Relaxed structures from a DFT study of interstitial Ni at the threading screw (c-type) dislocation in AlN (P63mc)

They can include metastable forms and reference structures, such as a clean host or a free molecule. Learned potentials proposed many of the starting structures, and made any amorphous part.

The defect in the perfect supercell (Al336N336Ni), relaxed in r2SCAN:
673
Lattice="17.088 -18.8346 0 20.1949 18.8346 0 0 0 9.9566" pbc="T T T"
Al 32.617 -0.902 0.003
Al 34.21 1.787 0.016
Ni 16.631 -17.798 0.887
N 15.535 -14.349 1.873
N 18.631 -14.347 1.856
N 21.751 -14.348 1.865
N 10.869 -11.656 1.883
N 13.972 -11.651 1.877
N 23.307 -11.656 1.873
N 17.087 -11.65 1.866
N 20.204 -11.65 1.868
N 9.318 -8.968 1.881
N 12.423 -8.964 1.879
N 15.533 -8.963 1.875
N 18.643 -8.963 1.873
N 21.753 -8.962 1.875
N 24.858 -8.967 1.878
N 7.767 -6.279 1.88
N 10.872 -6.276 1.879
N 13.98 -6.275 1.878
N 17.088 -6.274 1.877
N 20.196 -6.274 1.877
N 23.303 -6.275 1.879
N 26.408 -6.278 1.883
N 29.513 -6.283 1.886
N 6.215 -3.591 1.879
N 9.321 -3.587 1.878
N 12.427 -3.586 1.878
N 15.534 -3.586 1.878
N 18.641 -3.585 1.879
N 21.748 -3.586 1.881
N 24.853 -3.587 1.883
N 27.958 -3.59 1.887
N 31.061 -3.596 1.892
N 1.565 -0.913 1.891
N 4.668 -0.902 1.874
N 7.771 -0.897 1.876
N 10.876 -0.897 1.877
N 13.982 -0.896 1.879
N 17.088 -0.896 1.88
N 20.194 -0.896 1.881
N 23.299 -0.896 1.884
N 26.403 -0.897 1.887
N 29.504 -0.9 1.893
N 32.6 -0.907 1.904
N 35.686 -0.93 1.938
N 3.108 1.783 1.864
N 6.225 1.798 1.871
N 9.327 1.795 1.875
N 12.431 1.794 1.878
N 15.536 1.794 1.88
N 18.641 1.793 1.881
N 21.746 1.794 1.883
N 24.849 1.794 1.885
N 27.948 1.794 1.889
N 31.035 1.796 1.894
N 34.101 1.794 1.932
N 7.772 4.487 1.873
N 10.877 4.485 1.877
N 13.983 4.483 1.88
N 17.088 4.483 1.882
N 20.194 4.483 1.883
N 23.3 4.483 1.884
N 26.405 4.484 1.886
N 29.509 4.486 1.888
N 32.613 4.492 1.887
N 9.324 7.176 1.877
N 12.429 7.173 1.88
N 15.535 7.171 1.882
N 18.641 7.171 1.883
N 21.747 7.172 1.884
N 24.854 7.173 1.884
N 27.959 7.175 1.884
N 10.875 9.864 1.881
N 13.979 9.859 1.884
N 17.087 9.859 1.885
N 20.194 9.86 1.885
N 23.301 9.861 1.884
N 26.408 9.863 1.882
N 15.529 12.543 1.887
N 18.639 12.547 1.888
N 21.748 12.548 1.885
N 24.857 12.549 1.881
N 17.073 15.222 1.892
N 20.192 15.237 1.888
N 23.305 15.231 1.879
Al 20.192 -15.249 2.439
Al 18.645 -12.542 2.446
N 17.08 -17.053 2.526
Al 13.967 -15.241 2.473
Al 17.083 -15.206 2.508
Al 21.753 -12.553 2.458
Al 12.422 -12.55 2.471
Al 15.53 -12.543 2.453
Al 10.872 -9.862 2.47
Al 13.978 -9.857 2.466
Al 17.088 -9.858 2.462
Al 20.199 -9.857 2.461
Al 23.304 -9.862 2.465
Al 26.409 -9.866 2.468
Al 9.32 -7.174 2.47
Al 12.426 -7.171 2.468
Al 15.534 -7.17 2.466
Al 18.642 -7.17 2.465
Al 21.749 -7.17 2.467
Al 24.855 -7.174 2.47
Al 27.959 -7.178 2.473
Al 4.665 -4.493 2.469
Al 7.769 -4.486 2.469
Al 10.874 -4.483 2.468
Al 13.981 -4.482 2.468
Al 17.087 -4.481 2.468
Al 20.194 -4.481 2.469
Al 23.3 -4.482 2.471
Al 26.405 -4.486 2.474
Al 29.508 -4.491 2.478
Al 3.122 -1.813 2.461
Al 6.22 -1.797 2.466
Al 9.323 -1.794 2.467
Al 12.429 -1.793 2.468
Al 15.535 -1.793 2.469
Al 18.64 -1.792 2.47
Al 21.746 -1.793 2.471
Al 24.85 -1.794 2.474
Al 27.952 -1.797 2.479
Al 31.051 -1.804 2.486
Al 34.138 -1.831 2.494
Al 1.606 0.861 2.532
Al 4.676 0.893 2.452
Al 7.775 0.897 2.463
Al 10.878 0.897 2.467
Al 13.983 0.897 2.469
Al 17.088 0.897 2.47
Al 20.193 0.897 2.472
Al 23.297 0.897 2.474
Al 26.399 0.896 2.477
Al 29.493 0.894 2.482
Al 32.564 0.888 2.494
Al 6.218 3.59 2.459
Al 9.324 3.588 2.465
Al 12.43 3.587 2.468
Al 15.535 3.586 2.47
Al 18.641 3.586 2.472
Al 21.747 3.587 2.473
Al 24.852 3.587 2.475
Al 27.956 3.588 2.477
Al 31.06 3.589 2.479
Al 7.771 6.28 2.464
Al 10.876 6.277 2.468
Al 13.981 6.276 2.47
Al 17.088 6.275 2.472
Al 20.194 6.276 2.473
Al 23.301 6.276 2.473
Al 26.407 6.278 2.474
Al 29.512 6.28 2.474
Al 12.426 8.965 2.471
Al 15.533 8.964 2.473
Al 18.641 8.964 2.474
Al 21.748 8.965 2.473
Al 24.855 8.966 2.473
Al 27.961 8.968 2.472
Al 13.975 11.651 2.475
Al 17.085 11.651 2.476
Al 20.194 11.653 2.474
Al 23.303 11.654 2.472
Al 26.41 11.656 2.471
Al 15.521 14.332 2.481
Al 18.637 14.34 2.478
Al 21.749 14.342 2.473
Al 20.188 17.034 2.477
Al 35.558 0.858 2.655
N 20.208 -15.241 4.336
N 18.652 -12.526 4.342
N 4.691 0.891 4.35
N 13.967 -15.244 4.372
N 17.088 -15.162 4.447
N 12.423 -12.551 4.373
N 15.525 -12.529 4.35
N 21.754 -12.549 4.357
N 10.872 -9.863 4.37
N 13.976 -9.853 4.365
N 17.088 -9.855 4.362
N 20.2 -9.85 4.36
N 23.304 -9.861 4.364
N 26.409 -9.865 4.368
N 9.321 -7.175 4.369
N 12.426 -7.169 4.367
N 15.534 -7.168 4.366
N 18.642 -7.168 4.365
N 21.75 -7.167 4.366
N 24.855 -7.173 4.369
N 27.959 -7.177 4.372
N 4.668 -4.496 4.369
N 7.77 -4.487 4.368
N 10.875 -4.483 4.368
N 13.981 -4.481 4.367
N 17.088 -4.48 4.367
N 20.194 -4.48 4.368
N 23.3 -4.481 4.37
N 26.405 -4.485 4.374
N 29.508 -4.49 4.378
N 3.127 -1.819 4.36
N 6.221 -1.798 4.367
N 9.325 -1.795 4.366
N 12.43 -1.793 4.367
N 15.535 -1.792 4.368
N 18.641 -1.792 4.369
N 21.746 -1.792 4.371
N 24.851 -1.794 4.374
N 27.954 -1.797 4.378
N 31.055 -1.802 4.386
N 34.148 -1.821 4.391
N 7.781 0.895 4.362
N 10.881 0.896 4.366
N 13.984 0.897 4.368
N 17.088 0.897 4.37
N 20.194 0.897 4.371
N 23.298 0.897 4.373
N 26.401 0.896 4.377
N 29.499 0.893 4.383
N 32.588 0.888 4.394
N 6.223 3.59 4.359
N 9.326 3.588 4.364
N 12.43 3.587 4.368
N 15.536 3.587 4.37
N 18.641 3.587 4.371
N 21.747 3.587 4.373
N 24.852 3.587 4.374
N 27.957 3.587 4.377
N 31.061 3.586 4.381
N 7.771 6.281 4.363
N 10.876 6.278 4.367
N 13.981 6.276 4.37
N 17.088 6.276 4.372
N 20.194 6.276 4.373
N 23.301 6.276 4.373
N 26.407 6.277 4.374
N 29.513 6.279 4.374
N 12.426 8.966 4.371
N 15.533 8.964 4.373
N 18.64 8.964 4.373
N 21.748 8.965 4.373
N 24.855 8.966 4.372
N 27.962 8.967 4.372
N 13.975 11.652 4.375
N 17.084 11.652 4.376
N 20.194 11.653 4.374
N 23.303 11.653 4.372
N 26.411 11.655 4.37
N 15.522 14.335 4.38
N 18.635 14.34 4.378
N 21.751 14.34 4.373
N 20.192 17.027 4.375
N 1.635 0.849 4.464
N 35.643 0.854 4.529
Al 17.095 -17.044 4.574
Al 15.499 -14.311 4.948
Al 18.681 -14.31 4.933
Al 21.761 -14.342 4.942
Al 17.089 -11.65 4.944
Al 20.205 -11.641 4.944
Al 3.161 1.807 4.947
Al 6.233 1.794 4.948
Al 10.869 -11.655 4.962
Al 23.308 -11.654 4.951
Al 13.973 -11.643 4.954
Al 9.319 -8.967 4.96
Al 12.423 -8.961 4.957
Al 15.533 -8.961 4.954
Al 18.643 -8.961 4.951
Al 21.753 -8.96 4.953
Al 24.858 -8.966 4.957
Al 7.768 -6.279 4.959
Al 10.873 -6.275 4.958
Al 13.98 -6.274 4.956
Al 17.088 -6.273 4.955
Al 20.195 -6.273 4.956
Al 23.303 -6.274 4.958
Al 26.407 -6.279 4.961
Al 29.512 -6.283 4.965
Al 6.217 -3.591 4.957
Al 9.322 -3.587 4.957
Al 12.428 -3.586 4.957
Al 15.534 -3.585 4.957
Al 18.641 -3.585 4.958
Al 21.747 -3.585 4.959
Al 24.853 -3.587 4.962
Al 27.957 -3.59 4.966
Al 31.061 -3.596 4.971
Al 35.711 -0.959 4.991
Al 1.571 -0.95 4.961
Al 4.667 -0.901 4.952
Al 7.773 -0.898 4.955
Al 10.877 -0.897 4.956
Al 13.982 -0.896 4.957
Al 17.088 -0.896 4.958
Al 20.193 -0.896 4.96
Al 23.299 -0.896 4.962
Al 26.403 -0.898 4.966
Al 29.505 -0.9 4.972
Al 32.606 -0.906 4.984
Al 9.33 1.794 4.954
Al 12.432 1.794 4.957
Al 15.536 1.793 4.959
Al 18.641 1.793 4.96
Al 21.746 1.794 4.962
Al 24.849 1.794 4.965
Al 27.95 1.794 4.969
Al 31.045 1.793 4.979
Al 34.112 1.811 5.008
Al 7.774 4.487 4.952
Al 10.878 4.484 4.956
Al 13.983 4.483 4.959
Al 17.088 4.483 4.96
Al 20.194 4.483 4.962
Al 23.3 4.483 4.963
Al 26.405 4.484 4.965
Al 29.509 4.486 4.967
Al 32.61 4.492 4.967
Al 9.324 7.176 4.956
Al 12.428 7.173 4.959
Al 15.534 7.171 4.961
Al 18.641 7.171 4.962
Al 21.748 7.172 4.962
Al 24.854 7.173 4.963
Al 27.96 7.175 4.963
Al 10.874 9.864 4.96
Al 13.979 9.86 4.963
Al 17.087 9.859 4.964
Al 20.194 9.86 4.963
Al 23.302 9.861 4.962
Al 26.409 9.863 4.961
Al 15.528 12.544 4.967
Al 18.639 12.546 4.966
Al 21.749 12.547 4.962
Al 24.858 12.548 4.961
Al 17.075 15.223 4.975
Al 20.194 15.229 4.963
Al 23.311 15.23 4.961
N 15.482 -14.302 6.827
N 18.704 -14.295 6.809
N 21.769 -14.337 6.843
N 17.089 -11.652 6.848
N 20.212 -11.635 6.844
N 1.56 -0.954 6.84
N 3.173 1.823 6.824
N 6.236 1.797 6.849
N 10.868 -11.656 6.861
N 23.312 -11.651 6.85
N 13.969 -11.641 6.855
N 9.318 -8.968 6.86
N 12.422 -8.961 6.857
N 15.532 -8.962 6.854
N 18.644 -8.96 6.851
N 21.756 -8.957 6.852
N 24.86 -8.965 6.856
N 7.767 -6.279 6.859
N 10.872 -6.275 6.857
N 13.979 -6.274 6.856
N 17.088 -6.274 6.855
N 20.196 -6.273 6.856
N 23.304 -6.273 6.857
N 26.409 -6.277 6.861
N 29.514 -6.281 6.864
N 6.215 -3.59 6.857
N 9.321 -3.587 6.857
N 12.427 -3.586 6.857
N 15.534 -3.585 6.857
N 18.641 -3.585 6.857
N 21.748 -3.585 6.859
N 24.855 -3.586 6.862
N 27.96 -3.589 6.866
N 31.065 -3.592 6.871
N 35.724 -0.951 6.869
N 4.662 -0.897 6.856
N 7.771 -0.897 6.855
N 10.876 -0.897 6.856
N 13.982 -0.896 6.857
N 17.088 -0.896 6.858
N 20.194 -0.896 6.86
N 23.3 -0.896 6.862
N 26.405 -0.897 6.866
N 29.511 -0.899 6.872
N 32.619 -0.9 6.884
N 9.331 1.795 6.854
N 12.432 1.794 6.856
N 15.536 1.794 6.858
N 18.641 1.794 6.86
N 21.746 1.794 6.862
N 24.851 1.794 6.864
N 27.955 1.794 6.869
N 31.057 1.793 6.879
N 34.138 1.808 6.885
N 7.778 4.489 6.851
N 10.88 4.485 6.856
N 13.983 4.483 6.858
N 17.089 4.483 6.86
N 20.194 4.483 6.861
N 23.3 4.483 6.863
N 26.406 4.484 6.864
N 29.51 4.485 6.867
N 32.612 4.489 6.869
N 9.326 7.177 6.855
N 12.43 7.173 6.859
N 15.535 7.172 6.861
N 18.641 7.171 6.862
N 21.748 7.171 6.862
N 24.854 7.172 6.862
N 27.96 7.174 6.863
N 10.876 9.865 6.86
N 13.98 9.861 6.862
N 17.087 9.859 6.863
N 20.194 9.859 6.863
N 23.302 9.86 6.862
N 26.408 9.863 6.861
N 15.53 12.546 6.867
N 18.639 12.544 6.865
N 21.749 12.545 6.862
N 24.857 12.549 6.86
N 17.08 15.228 6.874
N 20.194 15.223 6.862
N 23.307 15.232 6.862
N 17.111 -17.009 7.049
Al 17.096 -15.105 7.264
Al 1.653 0.85 7.293
Al 35.685 0.856 7.341
Al 20.219 -15.23 7.432
Al 12.423 -12.549 7.45
Al 15.521 -12.525 7.449
Al 18.662 -12.521 7.439
Al 21.759 -12.544 7.435
Al 10.871 -9.862 7.449
Al 13.975 -9.852 7.446
Al 17.089 -9.855 7.439
Al 23.306 -9.859 7.443
Al 26.41 -9.865 7.447
Al 20.203 -9.848 7.441
Al 9.32 -7.174 7.448
Al 12.425 -7.169 7.447
Al 15.534 -7.169 7.445
Al 18.642 -7.168 7.444
Al 21.751 -7.167 7.445
Al 24.856 -7.172 7.448
Al 7.769 -4.485 7.447
Al 10.874 -4.482 7.447
Al 13.981 -4.481 7.446
Al 17.088 -4.481 7.446
Al 20.194 -4.48 7.447
Al 23.301 -4.481 7.449
Al 6.218 -1.796 7.444
Al 9.323 -1.794 7.445
Al 12.429 -1.793 7.446
Al 15.535 -1.792 7.447
Al 18.641 -1.792 7.448
Al 21.747 -1.792 7.45
Al 4.691 0.899 7.446
Al 7.781 0.897 7.443
Al 10.88 0.897 7.445
Al 13.984 0.897 7.447
Al 17.088 0.897 7.448
Al 20.194 0.897 7.45
Al 6.227 3.592 7.437
Al 9.327 3.588 7.443
Al 12.431 3.587 7.446
Al 15.536 3.586 7.448
Al 18.641 3.586 7.45
Al 7.773 6.282 7.442
Al 10.877 6.278 7.446
Al 13.982 6.276 7.449
Al 12.427 8.966 7.45
Al 26.41 11.656 7.45
Al 13.972 -15.236 7.468
Al 27.96 -7.177 7.451
Al 4.665 -4.493 7.45
Al 26.406 -4.485 7.452
Al 29.511 -4.488 7.457
Al 3.118 -1.813 7.46
Al 24.852 -1.793 7.453
Al 27.957 -1.796 7.457
Al 31.062 -1.799 7.464
Al 34.163 -1.817 7.473
Al 23.299 0.897 7.452
Al 26.403 0.896 7.456
Al 29.505 0.895 7.463
Al 32.604 0.894 7.485
Al 21.747 3.587 7.451
Al 24.853 3.587 7.453
Al 27.958 3.587 7.456
Al 31.062 3.589 7.461
Al 17.088 6.275 7.45
Al 20.194 6.275 7.451
Al 23.301 6.276 7.452
Al 26.407 6.277 7.453
Al 29.512 6.279 7.453
Al 15.533 8.964 7.452
Al 18.641 8.964 7.452
Al 21.748 8.964 7.452
Al 24.855 8.966 7.451
Al 27.961 8.968 7.451
Al 13.977 11.652 7.454
Al 17.085 11.651 7.455
Al 20.195 11.651 7.453
Al 23.304 11.652 7.451
Al 15.526 14.337 7.46
Al 18.639 14.336 7.458
Al 21.752 14.337 7.452
Al 20.199 17.012 7.459
Al 17.188 -16.905 9.04
N 17.113 -15.078 9.177
N 1.659 0.881 9.201
N 20.202 -15.236 9.333
N 12.426 -12.555 9.349
N 15.527 -12.535 9.347
N 18.659 -12.519 9.337
N 21.756 -12.547 9.336
N 10.873 -9.864 9.349
N 13.977 -9.855 9.345
N 17.088 -9.852 9.338
N 23.305 -9.86 9.343
N 26.41 -9.865 9.346
N 20.202 -9.848 9.34
N 9.32 -7.175 9.348
N 12.426 -7.17 9.346
N 15.534 -7.168 9.344
N 18.642 -7.167 9.343
N 21.751 -7.166 9.345
N 24.855 -7.172 9.347
N 4.662 -4.488 9.349
N 7.768 -4.486 9.347
N 10.874 -4.483 9.346
N 13.981 -4.481 9.346
N 17.088 -4.48 9.346
N 20.194 -4.48 9.346
N 23.301 -4.481 9.349
N 6.216 -1.796 9.343
N 9.323 -1.794 9.345
N 12.429 -1.793 9.346
N 15.535 -1.792 9.346
N 18.641 -1.792 9.348
N 21.747 -1.792 9.349
N 4.686 0.899 9.344
N 7.779 0.896 9.342
N 10.88 0.897 9.345
N 13.984 0.897 9.346
N 17.089 0.897 9.348
N 20.194 0.897 9.349
N 35.715 0.858 9.259
N 6.222 3.592 9.337
N 9.326 3.588 9.343
N 12.43 3.587 9.346
N 15.536 3.587 9.348
N 18.641 3.587 9.35
N 7.772 6.281 9.342
N 10.876 6.278 9.346
N 13.982 6.276 9.348
N 17.088 6.276 9.35
N 12.426 8.966 9.349
N 26.41 11.657 9.349
N 13.993 -15.25 9.366
N 27.96 -7.177 9.351
N 26.406 -4.484 9.352
N 29.511 -4.488 9.356
N 3.1 -1.795 9.356
N 24.852 -1.793 9.352
N 27.957 -1.795 9.357
N 31.063 -1.798 9.363
N 34.166 -1.812 9.372
N 23.299 0.897 9.351
N 26.405 0.896 9.355
N 29.511 0.895 9.361
N 32.628 0.897 9.382
N 21.748 3.587 9.351
N 24.854 3.587 9.353
N 27.961 3.587 9.356
N 31.07 3.587 9.36
N 20.195 6.276 9.351
N 23.301 6.276 9.351
N 26.408 6.277 9.352
N 29.514 6.278 9.353
N 15.533 8.965 9.351
N 18.641 8.964 9.352
N 21.748 8.965 9.351
N 24.856 8.966 9.351
N 27.962 8.968 9.35
N 13.976 11.653 9.353
N 17.085 11.652 9.354
N 20.194 11.652 9.353
N 23.304 11.653 9.351
N 15.526 14.339 9.359
N 18.638 14.338 9.358
N 21.751 14.337 9.351
N 20.198 17.01 9.35
Al 15.554 -14.343 9.92
Al 18.651 -14.318 9.905
Al 21.758 -14.342 9.923
Al 10.872 -11.658 9.939
Al 23.309 -11.654 9.93
Al 13.975 -11.649 9.936
Al 17.09 -11.645 9.923
Al 20.21 -11.639 9.927
Al 9.319 -8.968 9.938
Al 12.424 -8.963 9.936
Al 15.533 -8.961 9.932
Al 18.644 -8.96 9.93
Al 21.754 -8.959 9.932
Al 24.858 -8.966 9.935
Al 7.767 -6.279 9.937
Al 10.872 -6.275 9.936
Al 13.98 -6.274 9.935
Al 17.088 -6.273 9.934
Al 20.196 -6.273 9.934
Al 23.303 -6.274 9.937
Al 26.408 -6.278 9.94
Al 29.513 -6.282 9.943
Al 6.214 -3.589 9.936
Al 9.321 -3.587 9.935
Al 12.427 -3.586 9.935
Al 15.534 -3.585 9.935
Al 18.641 -3.585 9.936
Al 21.747 -3.585 9.938
Al 24.854 -3.586 9.94
Al 27.958 -3.589 9.944
Al 31.064 -3.593 9.949
Al 1.53 -0.861 9.931
Al 4.66 -0.898 9.93
Al 7.769 -0.897 9.932
Al 10.876 -0.897 9.934
Al 13.982 -0.896 9.936
Al 17.088 -0.896 9.937
Al 20.194 -0.896 9.938
Al 23.299 -0.896 9.94
Al 26.405 -0.897 9.944
Al 29.51 -0.899 9.95
Al 35.734 -0.931 9.947
Al 3.12 1.795 9.912
Al 6.23 1.798 9.929
Al 9.329 1.795 9.933
Al 12.431 1.794 9.935
Al 15.536 1.793 9.937
Al 18.641 1.794 9.938
Al 21.746 1.794 9.94
Al 24.852 1.794 9.942
Al 27.957 1.793 9.946
Al 7.774 4.488 9.93
Al 10.878 4.484 9.934
Al 13.983 4.483 9.937
Al 17.088 4.483 9.939
Al 20.194 4.483 9.94
Al 23.3 4.483 9.941
Al 26.407 4.484 9.943
Al 29.514 4.485 9.945
Al 32.626 4.485 9.945
Al 9.324 7.176 9.934
Al 12.429 7.173 9.937
Al 15.535 7.172 9.939
Al 18.641 7.171 9.94
Al 21.748 7.172 9.941
Al 24.854 7.173 9.941
Al 27.961 7.175 9.941
Al 10.874 9.865 9.938
Al 13.979 9.86 9.941
Al 17.087 9.859 9.942
Al 20.195 9.86 9.941
Al 23.302 9.861 9.94
Al 26.408 9.864 9.939
Al 15.53 12.546 9.945
Al 18.64 12.546 9.945
Al 21.75 12.547 9.941
Al 24.856 12.553 9.939
Al 20.199 15.228 9.945
Al 23.3 15.245 9.938
Al 31.066 1.793 9.953
Al 17.081 15.228 9.951
